First-principles data

r2SCAN predicts that tetragonal V2AuGa (P4/mmm, #123) has a number of electrons in occupied 4p states per Ga atom of 2.7 and an EF-referenced center of mass of the occupied Ga 4p partial DOS of -3.50 eV. r2SCAN gives monoclinic Ba3Pd4Sn2 (C2/m, #12) a number of electrons in occupied 5p states per Sn atom of 3.3 and an EF-referenced center of mass of the occupied Sn 5p partial DOS of -2.32 eV. r2SCAN gives tetragonal AuAlSn (P4/nmm, #129) a number of electrons in occupied 5p states per Sn atom of 2.5 and an EF-referenced center of mass of the occupied Sn 5p partial DOS of -3.40 eV. r2SCAN gives tetragonal ScMn12 (I-4m2, #119) a number of electrons in occupied 3d states per Sc atom of 1.9, an EF-referenced center of mass of the occupied Sc 3d partial DOS of -1.89 eV, a number of electrons in occupied 3d states per Mn atom of 5.6 and an EF-referenced center of mass of the occupied Mn 3d partial DOS of -3.37 eV.